Simulation summary

Li6V2CrF18 (lithium vanadium chromium fluoride) in C2/m, no. 12 was studied in r²SCAN, where its total magnetic moment per atom equals 0.1 Bohr magnetons per atom.
GdMn2Sb2 (gadolinium manganese antimonide) in P-3m1, no. 164 was studied in WC, where its total magnetic moment per atom equals 3.0 Bohr magnetons per atom.
When unstrained TbN (Fm-3m) is measured, the saturation moment per atom is 3.15 μB (0 K). Within PBE, rocksalt terbium(III) nitride (under uniaxial strain of -1.6% in the [111] direction) is found to have a total magnetic moment per atom of 3.0 Bohr magnetons per atom.
Within RPBE, intermetallic MnFe3Co4 in Cm, no. 8 ((001) plane strained biaxially by +2.4%) is found to have a total magnetic moment per atom of 2.2 Bohr magnetons per atom.